Computed values

tetragonal CrFe2Ni5 (space group I4/mmm, #139) was studied in PET-OMat-S (machine-learned potential), where its formation energy from the elements equals 0.0 eV/atom.
Within r²SCAN+rVV10, the (001) surface of ZrNiSi (space group P4/nmm) (12.7 Å film) is found to have a workfunction of 3.1 eV.
A neutral La-on-In antisite in LaRhIn (space group P31m) (27-atom cell, from the pure elements) was studied in DFT-HSE06 (remark: doubtful: it includes the strain energy of another functional's geometry), where its formation enthalpy equals 0.4 eV.
Within DFT-r2SCAN, tetragonal Ag4Cu3 (space group I4/mmm, #139) is found to have a mean atomic volume of 15 A^3/atom.
In incorporated on the Ti sublattice (In_Ti) in C54-titanium disilicide (1/12 substitution) was studied in DFT-HSE06, where its substitutional energy equals 4.7 eV.
cubic VPd3 (space group Pm-3m, #221) was studied in DFT-HSE06, where its N(E) within ~0.4 eV of EF equals 0.778 states/eV per atom, its spin polarization near EF equals 32.60 % and its largest on-site spin moment equals 2.196 μ_B.
monoclinic Ti2CSn (space group C2/m, #12) was studied in BEEF-vdW, where its N(E) within ~0.4 eV of EF equals 0.668 states/eV per atom.
cubic KNa2GaH6 (space group Fm-3m, #225) was studied in BLYP (remark: doubtful: it includes the strain energy of another functional's geometry), where its formation energy from the elements equals 0.0 eV/atom.
Within HSE06+D3, a 2D slab of tetragonal ZrOTe (space group P4/nmm, #129) (N = 2 layers) is found to have an average nearest-neighbour interatomic distance of 2.466 Å, a distance between the outermost atomic planes of 14.80 Å and an average spacing between adjacent layers of 9.082 Å.
cubic SnP2 (space group Pa-3, #205) was studied in DFT-HSE06, where its calculated band gap Eg equals 0.0 eV.
Zn substituting for Mg (site 2 of 5) in Mg15Mn (space group P-6m2) (1 in 30) was studied in DFT-HSE06, where its N(E) within ~0.4 eV of EF equals 0.344 states/eV per atom, its spin polarization near EF equals -6.09 %, its total spin moment per cell equals 8.85 μ_B and its largest on-site spin moment equals 4.655 μ_B.
Within SOGGA, rhombohedral Mg2Cd2S3Te (space group R3m, #160) is found to have a calculated largest Eg near the Fermi energy of 0.429 eV and a calculated highest occupied to lowest unoccupied eigenvalue gap of 0.429 eV.